DFT results

ordered Hg0.25Cd0.75Te (I-42m, no. 121), Al in an interstitial position (Al_i) | r²SCAN+rVV10 | relaxation volume of one Al interstitial: 27.5 Å3 | change in total cell magnetisation on addition of one aluminum atom: 0.00 μB